DFT results

Q: What does r²SCAN+rVV10 give for InAlSb₂ (R3m) (temperature: 600 K)?
A: The cubic forces at classical thermal displacements percent of harmonic is 25, the four phonon percent of heat carrying phonons scattering is 29 and the tunnelling percent of conductivity is 1.

Q: What does r2SCAN meta-GGA give for BaCoOS (Cmcm) (temperature: 300 K)?
A: The cubic forces at classical thermal displacements percent of harmonic is 21, the four phonon percent of heat carrying phonons scattering is 8 and the tunnelling percent of conductivity is 4.

Task: estimate the r²SCAN+U result for MnGeO4 (Cmmm) (at 300 K).
Answer: cubic forces at classical thermal displacements percent of harmonic 12, four phonon percent of heat carrying phonons scattering 4 and tunnelling percent of conductivity 1

Task: estimate the r2SCAN meta-GGA result for Zr₃Pd₄Bi₂Sb₂ (I4̄2m) (temperature: 300 K).
Answer: cubic forces at classical thermal displacements percent of harmonic 16, four phonon percent of heat carrying phonons scattering 3 and tunnelling percent of conductivity 2

Q: What does r2SCAN meta-GGA give for Mg₃RuO₆ (R3̄) (temperature: 300 K)?
A: The cubic forces at classical thermal displacements percent of harmonic is 17, the four phonon percent of heat carrying phonons scattering is 7 and the tunnelling percent of conductivity is 22.

Q: What does r2SCAN meta-GGA give for BaAgCrSe₃ (P2₁/m) (temperature: 300 K)?
A: The cubic forces at classical thermal displacements percent of harmonic is 20, the four phonon percent of heat carrying phonons scattering is 14 and the tunnelling percent of conductivity is 13.

Task: estimate the r2SCAN meta-GGA result for HfZrO4 (Cmmm) (at 600 K).
Answer: cubic forces at classical thermal displacements percent of harmonic 19, four phonon percent of heat carrying phonons scattering 11 and tunnelling percent of conductivity 5

Q: What does r²SCAN+rVV10 give for Eu₄OBr₆ (P6₃mc) (temperature: 300 K)?
A: The cubic forces at classical thermal displacements percent of harmonic is 21, the four phonon percent of heat carrying phonons scattering is 12 and the tunnelling percent of conductivity is 27.